Calculated properties

Ru(0001) bearing 4.0 terrace F per nm², etch step *RuO2F + *F → RuO2F2(g) (the Ru is an adatom, and takes F from the terrace), A = 1.01 nm² per surface cell
functional: RPBE//r2SCAN+rVV10
remark: not checked against measurements; a higher saddle may lie on the way; the path was followed in a higher electronic state
highest overall barrier between any state and a later state, with the desorption step counted: 3.32 eV

out-diffusion of oxygen at the (110) face of niobium, from the preferred subsurface site in the top 2.15 Å to the preferred adsorption site, at 1.6 O atoms per nm²
functional: r2SCAN+rVV10 on rescaled rev-vdW-DF2 geometries
zero-point-exclusive overall barrier height: 0.36 eV

fluorinated α-Al₂O₃(0001) with 15.3 F/nm², ligand transfer F* + BCl3 → Cl* + BFCl2, which hands Cl to a top Al atom (originally bonded to 3 O and 3 F; already with 1 Cl in place of as many F), A = 1.37 nm² per surface cell
functional: ωB97M-V//r2SCAN+rVV10
remark: r2SCAN+rVV10 missed its lab check on barriers; a surface atom is also pulled from its site; the product has a lower form
highest overall barrier between any state and a later state, with the desorption step counted: 2.36 eV

α-cristobalite SiO2(101) with 4.9 single silanols per nm², reaction O-WF5* + NH3 → O-WF4(NH2)* + HF (co-reactant's ligand exchange; following O-H* + WF6 → O-WF5* + HF; the grafted W is bonded to one O of the surface), 1.63 nm² cell
functional: r2SCAN+rVV10
remark: this method missed its lab check on barriers; a higher saddle may lie on the way; a lower path may exist; other bonds change too
energetic span δE, max(E_j − E_i) with state j after state i, desorption included: 1.36 eV